* cubic Sc2O3 (Ia-3), N on O's site next to Zr on Sc's site, charge 0, C1 symmetry: HSE06 at r2SCAN's lattice N-Zr bond distance at the defect site 2.016 angstrom